DFT results

harmonic transition-state theory on rev-vdW-DF2 gives Mo(NH<sub>3</sub>)I* decomposition to Mo(NH<sub>2</sub>)I* + H* over Mo/N-terminated β-Mo<sub>2</sub>N(001) (remark: this method missed its lab check on barriers; the program warned about an electronic state) a log10 of the reverse reaction rate per site in s⁻¹ at unit coverages and 300 °C of -1.9.

harmonic transition-state theory on optB88-vdW//rev-vdW-DF2 gives the reaction AlH(N(CH3)2)* → Al(N(CH3)2)* + H* on Al/Ir-terminated IrAl(110) (remark: the same calculation in rev-vdW-DF2 missed its lab check on barriers) a log10 of the reverse reaction rate per site in s⁻¹ at unit coverages and 300 °C of 10.7.

harmonic transition-state theory on RPBE//rev-vdW-DF2 predicts that the reaction Zn(C2H5)Cl* → Zn(C2H5)* + Cl* on Ir(111) has a log10 of the reverse reaction rate per site in s⁻¹ at unit coverages and 300 °C of 11.6 and a log10 of the reactive sticking coefficient at 300 °C of 0.0.

harmonic transition-state theory on rev-vdW-DF2 gives the reaction Al(C2H5)3I* → Al(C2H5)2I* + C2H5* on Al/Sc-terminated Al3Sc(111) (remark: this method missed its lab check on barriers; an adsorbate has partly split; no saddle, as the path falls straight to the products) a log10 of the reverse reaction rate per site in s⁻¹ at unit coverages and 300 °C of 2.5.